{"formula": "CoSi2 (cobalt disilicide)", "sg": "Fm-3m, cubic", "case": "vacancy-assisted rhodium migration, Co-site substitutional–vacancy pair, vacancy also on the Co site", "xc": "r²SCAN", "Bader charge of Rh (in the lowest state) [e]": -1.73, "magnetic moment of Rh (in the lowest state) [μB]": 0, "relaxation volume (in the lowest state) [Å³]": 3.0, "shortest Rh-Si distance (in the lowest state) [Å]": 2.41}
{"formula": "bare (111)-oriented rhodium surface", "case": "surface Rh atom (bonded to 9 Rh, and to N of the adsorbate; 0.1 Å above the adsorbate-free surface's top heavy atom; one of 3 alike) beside the adsorbed product of the step NMe2* → NMe* + CH3* (earlier: NMe2 is adsorbed alone), surface coverage 1.01 nm⁻²", "xc": "r2SCAN on r2SCAN+rVV10 geometries", "remark": "the product may have lower forms", "Bader charge of Rh (ground state) [e]": 0.14, "Bader charge of Rh (with the core hole, counting its charge) [e]": 0.01, "range of the initial-state Rh 3d5/2 shifts over the like atoms (highest less lowest) [eV]": 0.07}
{"formula": "TaC (tantalum monocarbide)", "sg": "Fm-3m, cubic", "case": "rhodium interstitial migration", "xc": "r²SCAN", "Bader charge of Rh (at the transition state) [e]": -0.35, "magnetic moment of Rh (at the transition state) [μB]": 0, "relaxation volume (at the transition state) [Å³]": 24.4, "shortest Rh-C distance (at the transition state) [Å]": 1.94, "shortest Rh-Ta distance (at the transition state) [Å]": 2.13}
{"formula": "amorphous TiSi2O6 with one added Rh atom", "case": "charge state +3, ground-state site in each structural model, averaged over models", "xc": "r²SCAN", "remark": "a learned potential made the glass", "Bader charge of Rh [e]": 1.41, "net spin moment [μB]": 0.0}
{"formula": "an extra Rh atom in amorphous CaMgSi2O6", "case": "charge +1, mean over cells", "xc": "r²SCAN", "remark": "a learned potential made the glass", "Bader charge of Rh (at the start of migration) [e]": 0.54, "net spin moment (at the start of migration) [μB]": 1, "distance from Rh to its nearest atom (at the start of migration) [Å]": 2.09, "strain energy of the glass (at the start of migration) [eV]": 1.34}
{"formula": "amorphous Y2Si2O7 with one added Rh atom", "case": "charge state -1, ground-state site in each structural model, averaged over models", "xc": "r²SCAN", "remark": "a learned potential made the glass", "Bader charge of Rh [e]": -0.55, "net spin moment [μB]": 0.0}
{"formula": "one excess Rh atom in organosilicate low-k dielectric (SiCOH) with 1/4 of bridges as CH2", "case": "charge state +3, ground-state site in each structural model, averaged over models", "xc": "r²SCAN", "remark": "the glass is a bond-switching model", "Bader charge of Rh [e]": 0.40, "net spin moment [μB]": 0.0}